DFT results

A (100)-cut slab of CaZnAl (about 9 Å thick (on the ordered crystal's own axes), with Ga for the outermost Al) was studied in HSE06 hybrid DFT, where its work function equals 3.7 eV.